DFT results

amorphous form of InGaZnO4, O atom (bonded to 3 In and 1 Zn; 2.54 Å from the defect) at an O vacancy holding two H (charge 0; as one H on metal and a hydroxyl; the missing O was bonded to 3 In; nearest metals In at 2.0 Å, In at 2.1 Å, In at 2.3 Å, Zn at 3.0 Å and Zn at 3.2 Å) / HSE06 on r2SCAN geometries (remark: such values missed their lab check; a learned potential made the glass; it may ionize in a larger cell; includes a lasting rearrangement of the glass) / ¹⁷O quadrupole coupling constant (C_Q) 1.93 MHz